compound; space group; case; functional; remark; result
bare α-Al2O3(0001); -; recoil ejection of O from the surface, single trajectory, O bonded to 3 Al atoms of the slab and 0.14 Å lower than the highest atom, given 14.14 eV of kinetic energy along the outward normal, 1.37 nm² supercell, T = 0 K; r2SCAN molecular dynamics; -; "maximum restoring force F_max on O 5.25 eV/Å; outward z-displacement of O at max. force 1.25 Å; emission angle with respect to the normal at the moment the oxygen escapes the surface 40 °; tangential kinetic energy of the oxygen atom as it breaks free of the surface 0.89 eV; kinetic energy in the slab upon escape of the oxygen atom 1.35 eV; maximum slab-atom displacement d_max as the O clears the surface 1.12 Å"
amorphous In-Ga-Zn-O (In:Ga:Zn = 2:1:1); -; O atom (bonded to 1 In, 1 Ga and 1 Zn at 1.82 to 2.15 Å), defect-free quenched configuration #1; LAK on r2SCAN geometries; "such values missed their lab check; a learned potential made the glass"; electric quadrupole coupling constant C_Q of the O-17 nucleus 3.45 MHz
amorphous InGaZnO4; -; "Ga atom (bonded to 4 O; 3.33 Å from the defect) at interstitial H (charge -1; as H on metal; nearest metals Zn at 1.6 Å, Ga at 1.8 Å, Ga at 2.7 Å, In at 3.1 Å and Ga at 3.3 Å)"; HSE06 on r2SCAN geometries; "such values missed their lab check; a learned potential made the glass; usually not the lowest form at this charge"; C_Q(⁷¹Ga) 7.3 MHz
2H-WS2 (P63/mmc) with Br on 1.56% of the S sites (5.7×10²⁰ cm⁻³); -; bulk layered crystal, periodic array of neutral dopants, at the undoped r2SCAN+rVV10 lattice, no spin-orbit coupling; TASK on r2SCAN+rVV10 geometries; "not checked against measurements; its carriers are neither clearly free nor bound"; "spin magnetic moment per dopant atom 0.90 Bohr magnetons; atom-resolved magnetic moment M(Br) 0.04 Bohr magnetons; moment carried by the atoms neighbouring bromine 0.60 Bohr magnetons"
amorphous In-Ga-Zn oxide (In:Ga:Zn = 1:4:1); -; "O atom (bonded to 2 In and 2 Ga; 2.35 Å from the defect) at interstitial H (charge -1; as a hydroxyl; nearest metals Ga at 2.4 Å, Ga at 2.4 Å, Ga at 2.5 Å, In at 2.7 Å and In at 2.9 Å)"; r2SCAN meta-GGA; "not checked against measurements; a learned potential made the glass; metals trap two of the electrons, and in HSE06 such forms are almost never as stable as charge +1; includes a lasting rearrangement of the glass; without the cell's charged background, about 0.2 eV higher per unit of positive charge; with the core hole its sign may differ"; "initial-state ΔBE(O 1s) vs. the O mean in the defect-free film 0.16 eV; change in the atom's initial-state O 1s binding energy on introducing the defect -0.19 eV"
Ru(CH3C(O)CC(CH3)O)(acac)2 adsorbed on Al-terminated RuAl(100); -; acac: acetylacetonate; rev-vdW-DF2; close to its periodic image, so may depend on the cell's size; adsorbate Ru–C bond length 2.16 Å
amorphous HfO2 with 6.7×10¹⁴ OH/cm²; -; "reaction [C4H10O3Si]H* + HfCp(NMe2)3 → [C4H10O3Si]Hf(C5H5)(NMe2)2* + HNMe2 (HfCp(NMe2)3 = (cyclopentadienyl)tris(dimethylamido)hafnium) at a full inhibitor layer of butyltrihydroxysilane (bound by Si(nBu)(OH)3 + OH* → SiC4H11O3* + H2O; 4.2 per nm²), supercell area of 1.19 nm²"; HSE06-D3(BJ)//r2SCAN+rVV10; "not checked against measurements; one patch of a glass that a learned potential made; the reference layer relaxed to a lower form; the separated products may be too high"; reaction energy including product desorption, relative to the separated reactants -0.70 eV
hydroxylated hexagonal La2O3(0001) (10.0 OH nm⁻²); -; "reaction O-Hf(NMe2)3* + H2O → O-Hf(NMe2)2(OH)* + HNMe2 (co-reactant's ligand exchange; following O-H* + Hf(NMe2)4 → O-Hf(NMe2)3* + HNMe2; the grafted Hf is bonded to one O and two OH of the surface), surface supercell of 1.20 nm²"; rev-vdW-DF2//r2SCAN+rVV10; "r2SCAN+rVV10 missed its lab check on barriers; a higher saddle may lie on the way; the saddle covers only a later part of the step"; "E_a (relative to the path's starting point) 0.66 eV; relative energy of the transition state (zero = separated reactants) -0.67 eV; reverse barrier height with respect to the products in their adsorbed state -0.01 eV; overall activation energy, largest rise from any state to a later one, with desorption included 0.67 eV"
bulk ZnCl2; Pna21; etch reaction ZnCl2(s) + 2 CH3CN(g) → ZnCl2(CH3CN)2(g); RPBE//r2SCAN+rVV10; only r2SCAN+rVV10 has a lab check's verdict; overall ΔE per removed atom -0.12 eV
elemental silicon; -; nearest-neighbor B_Si–N_Si pair, S = 1/2 center, net charge -1, symmetry ~C3v; r2SCAN on HSE06 geometries; sensitive to the k-mesh; "sum of B atomic spin populations 0.40 electrons; sum of N atomic spin populations 0.03 electrons; sum of Si atomic spin populations 0.57 electrons"
amorphous In-Ga-Zn-O (In:Ga:Zn = 1:1:2); -; "O atom (neighbours Zn at 2.00 Å (which has 4 O), In at 2.17 Å (5 O), In at 2.27 Å (5 O), In at 2.28 Å (5 O); 2.82 Å from the defect) at an O vacancy (charge +2; the missing O was bonded to 1 In, 1 Ga and 2 Zn; nearest metals Zn at 1.8 Å, In at 2.3 Å, Zn at 2.5 Å, Zn at 3.0 Å and Ga at 3.1 Å), 1 eV line broadening, absolute energy scale set by the measured peak of ZnO"; LAK with a full core hole on r2SCAN geometries; "not checked against measurements; a learned potential made the glass; includes a lasting rearrangement of the glass"; "O K-edge XANES peak height (absolute cross section, peak 1 of 3) 0.89 Mb; maximum cross-section σ_max of O K-edge absorption peak 2 of 3 0.81 Mb; photoabsorption cross-section σ at the 3rd of 3 O K-edge peaks 0.70 Mb"
amorphous In-Ga-Zn-O (In:Ga:Zn = 1:1:4); -; O atom (bonded to 4 Zn at 1.93 to 1.99 Å), defect-free quenched configuration #4; r2SCAN meta-GGA; "such values missed their lab check; a learned potential made the glass"; "electric quadrupole coupling constant C_Q of the O-17 nucleus -2.55 MHz; EFG tensor asymmetry 0.62"
layer of I adatoms on the (0001) surface of Co; -; A = 0.85 nm²; r2SCAN+rVV10//rev-vdW-DF2; "not checked against measurements; its magnetic state may differ from rev-vdW-DF2's"; average formation energy per adsorbate at a coverage of 8.2 nm⁻², relative to gas-phase I2 -1.77 eV
gas-phase reaction Co(C2Me2)(CO)2(NO) → Co(C2Me2)(CO)(NO) + CO; -; C2Me2: 2-butyne; a collision-limit estimate on ωB97M-V//PBE0-D3(BJ); "not checked against measurements; the functionals disagree widely; spin-contaminated; at the collision or kT/h limit"; upper limit of log10 k∞ (k∞ in s⁻¹) at 400 °C 13.1
amorphous In-Ga-Zn oxide (In:Ga:Zn = 3:1:2); -; "O atom (bonded to 3 In; 2.96 Å from the defect) at interstitial H (charge -1; as H on metal; nearest metals In at 1.7 Å, Ga at 2.9 Å, In at 3.0 Å, In at 3.4 Å and In at 3.4 Å)"; r2SCAN meta-GGA; "such values missed their lab check; a learned potential made the glass; usually not the lowest form at this charge"; "electric quadrupole coupling constant C_Q of the O-17 nucleus 6.26 MHz; EFG tensor asymmetry 0.44"
H interstitial near the Si(001) interface with Si4O5N2; -; 1.9 Å inside a-Si4O5N2 from interface 2, coordinated by 1 N (q = +1) or 1 Si (q = -1); r2SCAN meta-GGA; "one site in one model; shallow levels aren't counted"; q for all E_F within the Si band gap 1 e
the gas-phase reaction Ru(PhEt)(tBu-dad) → Ru(PhEt) + tBu-dad; -; PhEt: ethylbenzene, tBu-dad: 1,4-di-tert-butyl-1,4-diazabutadiene; r2SCAN-D4//PBE0-D3(BJ); "not checked against measurements; the functionals disagree widely; the program warned about an electronic state"; bond dissociation enthalpy, ΔH_298 365.2 kJ mol⁻¹
reaction Ru(EtCp)(dmpd)* → Ru(cyclo[C(CHCH3)CHCHCHCH])(dmpd)* + H* on Ru(0001) precovered with 0.6 dmpd per nm²; -; 1.59 nm² cell, dmpd: 2,4-dimethylpentadienyl; optB88-vdW//rev-vdW-DF2; "the same calculation in rev-vdW-DF2 missed its lab check on clean surfaces' barriers; any barrier to entering the layer is left out"; E_TS − E(gas-phase reactant) -0.85 eV
polar orthorhombic (Pca21) ZrO2; -; (111) film at +3% biaxial strain, single domain, axis 1 the long one and 3 along the polarization as counted from fluorite; r2SCAN+rVV10; not checked against measurements; effective thin-film piezoelectric coefficient d33,f (substrate-clamped, along the surface normal) 0.80 pm/V
pair of neutral Cl and Cu atoms in vacuum; -; energies in the center-of-mass system, classical scattering by the repulsive branch of the lowest state identified; scalar-relativistic MP2; not checked against measurements; "momentum transfer cross-section σ_mt at a collision energy of 100 eV 2.97 Å²; momentum transfer cross-section σ_mt at a collision energy of 300 eV 1.80 Å²; momentum transfer cross-section σ_mt at a collision energy of 1000 eV 0.964 Å²; momentum transfer cross-section σ_mt at a collision energy of 3000 eV 0.459 Å²"
the reaction SiH2F* → SiHF* + H* on Si-terminated C54-TiSi2(111); -; -; rev-vdW-DF2; -; "r(Si···H) of the scissile bond in the transition structure 1.86 Å; magnitude of the imaginary vibrational wavenumber at the saddle point, slab kept rigid 443 1/cm; Bader charge on the adsorbate in the transition state (net) -0.40 e; ZPE(TS) − ZPE(reactant state) -0.08 eV"
H3O⁺-assisted cleavage of the Si-Si bond in the silicon model cluster SiH(SiH3)2-SiH3 by HF in water; -; associative reaction path, 1 M etchant as a preformed complex, 3 added explicit waters; ωB97M-V/SMD//B3LYP-D4; "this method missed its lab check; the change with temperature is unreliable"; "effective activation Gibbs energy at 80 °C (maximum rise above the lowest preceding minimum, reactants included) 155.2 kJ mol⁻¹; common logarithm of the transition-state theory (TST) rate per bond per second with 1 molar pre-associated etchant at 80 °C -10.1"
4H-carborundum; -; Au_Si, at the h site of Si, total magnetic moment 3 μ_B for q = 0 and 2 μ_B for q = -1; HSE06 hybrid DFT; such energies were too low in their lab check; "vertical emission energy for radiative electron capture at charge state 0 1.33 eV; Franck-Condon photoionization energy for electron release from charge -1 1.86 eV; E_em^vert (h⁺ capture, initial q = -1) 1.28 eV; vertical optical transition energy for hole ionization at q = 0 1.81 eV"
product complex of the gas-phase ligand exchange TiCpCl3 + AlH3 → TiHCpCl2 + AlH2Cl; -; 2S+1 = 1; PBE0-D3(BJ)//ωB97X-D3(BJ); not checked against measurements; ΔH_298 with respect to the isolated reactants -138.5 kJ mol⁻¹